SrNi2Sb2 [I4/mmm] by HSE06 with spin-orbit coupling → E_g(HSE06) − E_g(HSE06+SOC) 0.00 eV
Pb5Bi4 [P21/m] by HSE06 with spin-orbit coupling → E_g(HSE06) − E_g(HSE06+SOC) 0.00 eV
BiPdS [P2_13, No. 198] by HSE06 with spin-orbit coupling → E_g(HSE06) − E_g(HSE06+SOC) 0.00 eV
pyrite-type PtBi2 by HSE06 with spin-orbit coupling → E_g(HSE06) − E_g(HSE06+SOC) 0.00 eV
BaInBi [Pnma, No. 62] by HSE06 with spin-orbit coupling → E_g(HSE06) − E_g(HSE06+SOC) 0.00 eV
BiSb3 [R-3m, No. 166] by HSE06 with spin-orbit coupling → E_g(HSE06) − E_g(HSE06+SOC) 0.00 eV
BaGaBi2 [C2/c, No. 15] by HSE06 with spin-orbit coupling → E_g(HSE06) − E_g(HSE06+SOC) 0.00 eV
ZrSbH [P-6m2] by HSE06 with spin-orbit coupling → E_g(HSE06) − E_g(HSE06+SOC) 0.06 eV
RbAg5Se3 [P4/nbm, No. 125] by HSE06 with spin-orbit coupling → E_g(HSE06) − E_g(HSE06+SOC) 0.00 eV
AuGeTe [P2_13, No. 198] by HSE06 with spin-orbit coupling → E_g(HSE06) − E_g(HSE06+SOC) 0.00 eV
Y2Bi2O [C2/m] by HSE06 with spin-orbit coupling → E_g(HSE06) − E_g(HSE06+SOC) 0.00 eV
α-Bi by HSE06 with spin-orbit coupling → E_g(HSE06) − E_g(HSE06+SOC) 0.00 eV
HfTeSe [P3m1] by HSE06 with spin-orbit coupling → E_g(HSE06) − E_g(HSE06+SOC) 0.29 eV
Ni3Bi2S2 [I2_13, No. 199] by HSE06 with spin-orbit coupling → E_g(HSE06) − E_g(HSE06+SOC) 0.00 eV
rhombohedral Sb2Te3 [R-3m, No. 166] by HSE06 with spin-orbit coupling → E_g(HSE06) − E_g(HSE06+SOC) 0.43 eV
Y3AsSe2 [Immm, No. 71] by HSE06 with spin-orbit coupling → E_g(HSE06) − E_g(HSE06+SOC) 0.00 eV
BiCuTe2 [P3m1, No. 156] by HSE06 with spin-orbit coupling → E_g(HSE06) − E_g(HSE06+SOC) 1.04 eV
La2BiTe [I4_1/amd, No. 141] by HSE06 with spin-orbit coupling → E_g(HSE06) − E_g(HSE06+SOC) 0.00 eV
Lu3SbSe2 [P-3m1, No. 164] by HSE06 with spin-orbit coupling → E_g(HSE06) − E_g(HSE06+SOC) 0.00 eV
SrInBi [P4/nmm, No. 129] by HSE06 with spin-orbit coupling → E_g(HSE06) − E_g(HSE06+SOC) 0.00 eV
LaNiAs [P6_3/mmc, No. 194] by HSE06 with spin-orbit coupling → E_g(HSE06) − E_g(HSE06+SOC) 0.00 eV
BiPtTe [P213] by HSE06 with spin-orbit coupling → E_g(HSE06) − E_g(HSE06+SOC) 0.00 eV